Compound, Symmetry, System, Functional, Remark, Isotropic ¹⁷⁷Hf hyperfine coupling a [MHz], Axial ¹⁷⁷Hf hyperfine coupling b (A∥ = a + 2b) [MHz]
HfO2, Pca21, "Y on Hf's site next to a vacancy of O, charge +2, spin 1/2, on the O site with 3 Hf at a mean 2.10 Å, about C1 symmetry, nucleus: Hf with 7 O at 2.01 to 2.25 Å, 3.09 Å from the atom with the most spin", DD-PBE0 on HSE06 geometries, the electron may be partly the host's own; the isotropic part lacks core polarization, -6.29, -0.17